Calculated properties

Compound & Symmetry & Theory & Result \\
\hline
In$_{2}$IrMg$_{4}$Pd & P-6m2, hexagonal & r2SCAN meta-GGA & unscreened Drude plasma frequency ħω_p 5.62 eV; lowest of the three principal unscreened plasma energies 4.31 eV; lowest bulk plasmon energy 13.04 eV; plasmonic figure of merit −ε′/ε″ at 633 nm 0.50; solar absorptance α$_{s}$ (opaque) 37 %; visible light transmission (VLT) through a 10 nm film 33 % \\
Ca$_{3}$Ga$_{2}$Zn$_{4}$ & C2/m, monoclinic & r2SCAN meta-GGA & unscreened Drude plasma frequency ħω_p 3.96 eV; lowest of the three principal unscreened plasma energies 3.30 eV; lowest bulk plasmon energy 11.63 eV; plasmonic figure of merit −ε′/ε″ at 633 nm 0.49; solar absorptance α$_{s}$ (opaque) 36 %; visible light transmission (VLT) through a 10 nm film 28 % \\
Hf$_{2}$N$_{4}$Zr$_{3}$ & P-3m1, trigonal & r2SCAN meta-GGA & unscreened Drude plasma frequency ħω_p 3.98 eV; lowest of the three principal unscreened plasma energies 3.71 eV; lowest bulk plasmon energy 16.28 eV; plasmonic figure of merit −ε′/ε″ at 633 nm 0.82; solar absorptance α$_{s}$ (opaque) 36 %; visible light transmission (VLT) through a 10 nm film 44 % \\
Au$_{4}$GaInSn$_{2}$ & Imma, orthorhombic & r2SCAN meta-GGA & unscreened Drude plasma frequency ħω_p 8.33 eV; lowest of the three principal unscreened plasma energies 8.23 eV; lowest bulk plasmon energy 10.33 eV; plasmonic figure of merit −ε′/ε″ at 633 nm 1.2; solar absorptance α$_{s}$ (opaque) 14 %; visible light transmission (VLT) through a 10 nm film 16 % \\
Sr$_{3}$Te$_{4}$Y & Cmmm, orthorhombic & r²SCAN+rVV10 & unscreened Drude plasma frequency ħω_p 2.92 eV; lowest of the three principal unscreened plasma energies 2.79 eV; lowest bulk plasmon energy 1.24 eV; energy width of the transparent range above the plasmon 1.71 eV; solar absorptance α$_{s}$ (opaque) 75 %; visible light transmission (VLT) through a 10 nm film 89 % \\
Ba2PdAuBi2 & P-6m2 & r²SCAN+rVV10 & unscreened Drude plasma frequency ħω_p 2.90 eV; lowest of the three principal unscreened plasma energies 0.29 eV; lowest bulk plasmon energy 10.25 eV; solar absorptance α$_{s}$ (opaque) 57 %; visible light transmission (VLT) through a 10 nm film 37 %; spectral extent of optical hyperbolicity 0.24 eV \\
In$_{4}$MoRh$_{5}$ & P4/mmm, tetragonal & r2SCAN meta-GGA & unscreened Drude plasma frequency ħω_p 4.81 eV; lowest of the three principal unscreened plasma energies 4.67 eV; lowest bulk plasmon energy 12.95 eV; plasmonic figure of merit −ε′/ε″ at 633 nm 0.08; solar absorptance α$_{s}$ (opaque) 39 %; visible light transmission (VLT) through a 10 nm film 24 % \\
Fe$_{6}$Ga$_{6}$Sc & Immm, orthorhombic & r2SCAN meta-GGA & unscreened Drude plasma frequency ħω_p 3.18 eV; lowest of the three principal unscreened plasma energies 2.56 eV; lowest bulk plasmon energy 16.44 eV; plasmonic figure of merit −ε′/ε″ at 633 nm 0.05; solar absorptance α$_{s}$ (opaque) 42 %; visible light transmission (VLT) through a 10 nm film 24 % \\